First-principles data

Task: estimate the B2GP-PLYP-D3(BJ)//ωB97X-D3(BJ) result for the gas-phase dissociative ionization e⁻ + InMeI2 → InI2 + CH3⁺ + 2 e⁻ (remark: not checked against measurements).
Answer: thermochemical threshold energy at 0 K 12.19 eV

Task: estimate the r2SCAN+rVV10 with HSE06 band edges result for Al at an interstitial site in greenockite (CdS) (remark: a further charge may be stable; a lower state may be missing; the guest may have taken a host atom's site).
Answer: highest stable charge 3 e

Q: What does HSE06-D3//r2SCAN+rVV10 give for CF4 adsorbed on a bare GaN(10-10) slab (coverage 1.01 per nm², intact) (remark: not checked against measurements)?
A: The adsorption energy (negative if bound) is -0.23 eV.

Q: What does PBEsol ΔSCF on r2SCAN+rVV10 geometries give for an S atom (in C2H5S; bonded to C, and to In of the surface; accepting 2 H bonds from O) of reacted EtSH (split into C2H5S (on In) and H (on O)) on hydroxylated (111)-oriented slab of bixbyite In2O3 with 3.4 bridged OH groups per nm² (coverage 0.56 per nm²) (remark: not checked against measurements; other products may be lower)?
A: The core-level S 2p3/2 binding-energy shift (relative to S bonded to H and C in gaseous EtSH) is -3.19 eV.

Task: estimate the DFT-r2SCAN result for wurtzite GaN co-doped with Mg (8.33% of cation sites) and Ti (8.33% of cation sites) ((0001) film at -2% biaxial strain, one quasi-random Ga40Mg4Ti4N48 cell, single domain) (remark: not checked against measurements).
Answer: piezoelectric constant e33 0.60 C/m², piezoelectric constant e31 -0.59 C/m², piezoelectric constant e15 -0.35 C/m² and piezoelectric constant e31,f of a clamped film -0.76 C/m²

Q: What does DFT-r2SCAN give for Ti-alloyed polar Pca2₁ Hf0.5Zr0.5O2 with Ti on 12.5% of cation sites (stress-free, one quasi-random Hf14Zr14Ti4O64 cell, uniform polarization reversal with oxygen crossing the cation planes, through Pbcm) (remark: not checked against measurements)?
A: The switching barrier is 131.9 meV per formula unit, the energy of the reversed state relative to the start, with the dopants left in place is 1.3 meV per formula unit and the spontaneous polarization (half the charge switched along c) is 73.4 μC/cm².

Task: estimate the LAK on r2SCAN geometries result for a Zn atom (bonded to 4 O at 1.95 to 2.05 Å) in amorphous InZnO_x (In/Zn = 1/5) (defect-free, quenched sample 2) (remark: such values missed their lab check; a learned potential made the glass).
Answer: quadrupole coupling C_Q of ⁶⁷Zn 22.3 MHz

Task: estimate the a collision-limit estimate on PBE0-D3(BJ) result for the gas-phase reaction InHBr2 → InHBr + Br (remark: not checked against measurements).
Answer: log10 of an upper bound on the high-pressure rate constant in s⁻¹ (200 °C) -19.4, log10 of an upper bound on the high-pressure rate constant in s⁻¹ (300 °C) -13.1 and log10 of an upper bound on the high-pressure rate constant in s⁻¹ (400 °C) -8.7

Q: What does HSE06 (relaxed in HSE06) give for a-In-Ga-Zn-O (In:Ga:Zn = 1:2:1) containing an Cl_i defect (at a site where it rests at charge -1 as a chloride ion, with Cl bonded to Ga at 2.32 Å, Zn at 2.70 Å, Zn at 2.79 Å, Fermi level at the conduction band minimum, against ½Cl2) (remark: a learned potential made the glass; not checked against measurements; one site in one model)?
A: The formation energy (charge -1) is -0.66 eV.

Q: What does detailed balance with unit sticking on optB88-vdW//rev-vdW-DF2 give for Cu(111) with adsorbed NCCHO (remark: the same calculation in rev-vdW-DF2 missed its lab check on binding energies)?
A: The log10 of the desorption rate constant in s⁻¹ (200 °C) is 10.2, the log10 of the desorption rate constant in s⁻¹ (300 °C) is 11.3 and the log10 of the desorption rate constant in s⁻¹ (400 °C) is 12.1.

Q: What does r2SCAN+rVV10//rev-vdW-DF2 give for the reaction Ni(EtCp)* → Ni* + (EtCp)* on Ni-terminated δ-Ni2Si(100) (axes b < a < c) (remark: this method puts whole depositions too far uphill)?
A: The reaction energy (each species adsorbed separately) is 0.53 eV.

Q: What does DFT-PBEsol give for interstitial N in 3C-SiC [F-43m] (in the lowest form on its migration path) (remark: not checked against measurements)?
A: The relaxation volume (charge +1, Fermi level at the valence band top) is 10.5 Å³ and the relaxation volume (charge +1, Fermi level at the conduction band bottom) is 9.8 Å³.

Q: What does DFT-r2SCAN give for rhombohedral InGaZnO4 (R3m) with Si substituting for 25% of the In (3.1×10²¹ dopants per cm³) (crystal with Ga and Zn in separate layers, periodic array of neutral dopants, at the undoped r2SCAN lattice, no spin-orbit coupling) (remark: the same calculation in HSE06 missed its lab check)?
A: The Fermi level above the valence band edge is 3.379 eV, the rise of the absorption edge is 1.635 eV, the optical effective mass of the electrons is 0.719 m_e and the unscreened plasma energy is 2.43 eV.

Task: estimate the PBE0-D3(BJ) on r2SCAN+rVV10 geometries result for the reaction Si-C + HF → Si-F + H-C of one molecule with one Si-C bond in a-SiCN:H with 39 at.% H (modeled as Si36N22C28H54) (at one 1.89 Å bond picked for a low product, with the attacked Si bonded to 1 H, 1 N and 2 C, and the leaving C to 1 H and 3 Si at angles of 90°, 110° and 146° to the bond) (remark: barely checked against measurements; the glass is a bond-switching model; probably about 0.2 eV too low, to judge by coupled cluster on molecules).
Answer: transition-state energy (relative to the free gas and the empty glass) 0.76 eV and activation barrier (from the molecule's lowest state beside the bond) 1.07 eV

Task: estimate the HSE06 on r2SCAN geometries result for InAs (F-43m) with 6.25% of the As atoms replaced by Si (1.1×10²¹ cm⁻³) (periodic array of neutral dopants, at the undoped r2SCAN+rVV10 lattice, no spin-orbit coupling) (remark: this method missed its lab check).
Answer: calculated change in the band gap on doping (between the host-like band edges) 0.009 eV

Task: estimate the DFT-r2SCAN result for an O atom (of a hydroxyl; neighbours In at 2.25 Å (which has 5 O), In at 2.31 Å (5 O), In at 2.50 Å (5 O); H at 0.973 Å; 0.97 Å from the defect) at interstitial H (charge -1; as a hydroxyl; nearest metals In at 2.6 Å, Zn at 2.6 Å, In at 2.6 Å, Zn at 2.7 Å and In at 2.9 Å) in amorphous InZnO_x (In/Zn = 1/1) (remark: not checked against measurements; a learned potential made the glass; it may ionize in a larger cell; metals trap two of the electrons, and in HSE06 such forms are almost never as stable as charge +1; without the cell's charged background, about 0.2 eV higher per unit of positive charge; with the core hole its sign may differ).
Answer: initial-state O 1s binding-energy shift (relative to its element's mean in the defect-free film) 0.57 eV and initial-state O 1s binding-energy shift (relative to the same atom without the defect) 0.91 eV